{"formula": "MnBGe", "sg": "P21/m", "case": "on the lattice of MnBSi", "xc": "HSE06 hybrid DFT", "N(E) within ~0.2 eV of EF [states/eV per atom]": 0.036}
{"formula": "monoclinic Mg3Sc2Ge", "sg": "Pm", "case": "using the Sc2Pb3Ge cell parameters", "xc": "r2SCAN+SOC", "N(E) within ~0.2 eV of EF [states/eV per atom]": 0.520}
{"formula": "cubic ordered Hf0.5Zr0.5Fe2", "sg": "F-43m", "xc": "GAM", "N(E) within ~0.2 eV of EF [states/eV per atom]": 0.552, "spin polarisation in the vicinity of the Fermi level [%]": 0.13, "max. atomic spin moment ms [Bohr magnetons]": 2.208}
{"formula": "Ag4InSn2Sb", "sg": "I4/mmm", "xc": "rVV10", "N(E) within ~0.2 eV of EF [states/eV per atom]": 0.514}
{"formula": "tetragonal CoIrTi4", "sg": "P4/mmm", "case": "shear strain of +3.6% between the [100] and [001] directions", "xc": "MGGAC", "N(E) within ~0.2 eV of EF [states/eV per atom]": 0.524, "spin polarisation in the vicinity of the Fermi level [%]": 5.09}
{"formula": "trigonal Al6CuNiPt2", "sg": "P3m1", "case": "using the Pt2NiAgAl6 cell parameters", "xc": "optPBE-vdW", "N(E) within ~0.2 eV of EF [states/eV per atom]": 0.208}
{"formula": "CoAgBi6", "sg": "R-3", "case": "on the lattice of CoAgSn6", "xc": "r2SCAN meta-GGA", "N(E) within ~0.2 eV of EF [states/eV per atom]": 0.619}
{"formula": "cubic TeSe", "sg": "F-43m", "xc": "HSE06 hybrid DFT", "N(E) within ~0.2 eV of EF [states/eV per atom]": 0.807, "mean magnitude of the group velocity on the Fermi surface [10⁵ m/s]": 5.727}
{"formula": "tetragonal Pd4ScCa2Ge3", "sg": "P-4m2", "xc": "DFT-LDA", "N(E) within ~0.2 eV of EF [states/eV per atom]": 0.523}
{"formula": "trigonal Al3CuCo2", "sg": "P3m1", "xc": "v2-sregTM", "N(E) within ~0.2 eV of EF [states/eV per atom]": 0.594, "spin polarisation in the vicinity of the Fermi level [%]": -47.16, "max. atomic spin moment ms [Bohr magnetons]": 1.836}
{"formula": "tetragonal Ag5ZrLu4", "sg": "P4/mmm", "case": "using the Sc4ZrAg5 cell parameters", "xc": "r2SCAN meta-GGA", "N(E) within ~0.2 eV of EF [states/eV per atom]": 0.702, "GH [GPa]": 36.41, "Hill-averaged Young's modulus [GPa]": 99.46, "C11 [GPa]": 152.1, "C12 [GPa]": 109.7, "C13 [GPa]": 110.0}
{"formula": "tetragonal V2LaSi2C", "sg": "P4/mmm", "xc": "vdW-DF-cx", "N(E) within ~0.2 eV of EF [states/eV per atom]": 0.621}